compound & symmetry & functional & highest principal refractive index at 1310 nm \\
\hline
Al4CuGaSe8 & P-42m & r2SCAN with the gap of HSE06, with independent particles & 2.50 \\
YMg3As3 & R-3 & r2SCAN with the gap of HSE06, with independent particles & 3.15 \\